{"formula": "In2NP(11-20) slab", "sg": "P3m1, No. 156", "case": "d_slab = 7.6 Å", "xc": "PBEsol", "ionization potential (IP) [eV]": 5.3}
{"formula": "CoPd(11-20) slab", "sg": "R-3m, No. 166", "case": "d_slab = 6.6 Å", "xc": "PBEsol", "workfunction [eV]": 4.6}
{"formula": "rock-salt AgCl", "sg": "Fm-3m", "case": "(001) surface, 11.2 Å film", "xc": "PBE", "ionization potential (IP) [eV]": 5.6, "expt.": "AgCl (Fm-3m): ionisation energy 6 eV (photoemission threshold)"}
{"formula": "TiTa2W3(100) slab", "sg": "P2/m, No. 10", "case": "d_slab = 8.4 Å", "xc": "PBEsol", "remark": "doubtful: it includes the strain energy of another functional's geometry", "surface energy γ [J/m2]": 3.4}
{"formula": "MnFe2", "sg": "P-3m1", "case": "(0001) surface, 7.1 Å film", "xc": "PBE", "remark": "doubtful", "magnetization M [μ_B/atom]": 1.2}
{"formula": "ordered AlAs0.5Sb0.5", "sg": "R3m, No. 160", "xc": "WC", "CBM effective mass [m_e]": 0.11}
{"formula": "BiAsF10", "sg": "P4/m, No. 83", "xc": "LDA", "remark": "doubtful: it includes the strain energy of another functional's geometry", "formation energy referenced to the I4/m phases of BiF5 and AsF5 [meV/atom]": 34.67}
{"formula": "Ce3HfO8", "sg": "Pm-3m, No. 221", "xc": "r2SCAN", "remark": "doubtful: it includes the strain energy of another functional's geometry", "formation energy referenced to the Fm-3m phases of CeO2 and HfO2 [meV/atom]": 47.42}
{"formula": "tin(II) iodide (SnI2)", "sg": "P-3m1, No. 164", "xc": "PBE+D3(BJ)", "static ε_r": 22}
{"formula": "In5P2AsSb2(11-20) slab", "sg": "R3m, No. 160", "case": "d_slab = 8.7 Å", "xc": "r2SCAN+rVV10", "remark": "doubtful: it includes the strain energy of another functional's geometry", "surface energy γ [J/m2]": 0.6}
{"formula": "W2MoS5Se", "sg": "Cm", "case": "sheet, 2 layers", "xc": "r2SCAN+D3(BJ)", "remark": "doubtful", "ionization potential (IP) [eV]": 5.1}
{"formula": "KMgAs", "sg": "P63mc, No. 186", "case": "silver on the magnesium site (Ag_Mg), 1-in-8 replacement", "xc": "MACE-MPA-0 (machine-learned potential)", "substitutional energy [eV]": 1.2}
{"formula": "B1 lead selenide(001) slab", "case": "d_slab = 9.3 Å", "xc": "PBE", "mean nearest-neighbor separation [Å]": 3.007, "slab thickness between the outermost nuclei [Å]": 6.086, "smallest interatomic separation [Å]": 2.971}
{"formula": "NaPd3O4", "sg": "Pm-3n", "case": "Pb substituting for Na, 1 in 4", "xc": "RPBE", "electronic density of states near the Fermi level (within about 0.4 eV) [states/eV per atom]": 0.376}
{"formula": "LaBiScAlO6", "sg": "I-4, No. 82", "xc": "PBE", "remark": "doubtful", "hole effective mass m_h* harmonically averaged over directions [m_e]": 1.294}
{"formula": "Al2Ga2Te2SeS", "sg": "P3m1, No. 156", "xc": "GW (G₀W₀@PBE)", "computed VBM–CBM gap [eV]": 1.3}
{"formula": "CrB-type strontium monosilicide(001) slab", "sg": "Cmcm, No. 63", "case": "d_slab = 12.2 Å", "xc": "PBE", "remark": "doubtful", "electronic density of states near the Fermi level (within about 0.2 eV) [states/eV per atom]": 0.239}
{"formula": "TiHfCN", "sg": "I-4m2, No. 119", "case": "neutral carbon monovacancy (V_C) (next to 4 Hf and 2 Ti), simulation box of 32 atoms", "xc": "r2SCAN", "electronic density of states near the Fermi level (within about 0.4 eV) [states/eV per atom]": 0.328}
{"formula": "PtPdTe4(010) slab", "sg": "P21/c, No. 14", "case": "d_slab = 9.9 Å", "xc": "PBE", "workfunction [eV]": 4.5}
{"formula": "2H-ScCuO2(11-20) slab", "case": "d_slab = 8.0 Å", "xc": "PBEsol", "computed VBM–CBM gap [eV]": 2.1, "expt.": "bulk ScCuO2 (phase not stated): optical gap 3.3 eV"}
{"formula": "ordered Al0.75In0.25Sb", "sg": "P-43m, No. 215", "case": "germanium on the antimony site (Ge_Sb), dopant: Ge, 25%", "xc": "r2SCAN", "length of lattice vector a [Å]": 6.163, "mean distance between the dopant and its 4 nearest neighbours [Å]": 2.539, "volumetric strain based on volume per atom [%]": -5.146}
{"formula": "CaMg14Mn", "sg": "Amm2", "case": "neutral C interstitial, 32-atom cell, from the pure elements", "xc": "LDA", "remark": "doubtful: it includes the strain energy of another functional's geometry", "formation energy E_f [eV]": 0.3}
{"formula": "zinc oxide (ZnO)", "sg": "F-43m, No. 216", "case": "(110) slab, d_slab = 6.4 Å", "xc": "HSE06@PBE", "computed VBM–CBM gap [eV]": 3.0, "expt.": "bulk ZnO (zinc blende, F-43m): band gap 3.27 eV"}
{"formula": "HfZrTaS6", "sg": "Cm", "xc": "optB88-vdW", "remark": "doubtful: it includes the strain energy of another functional's geometry", "formation energy per atom [eV/atom]": -1.6}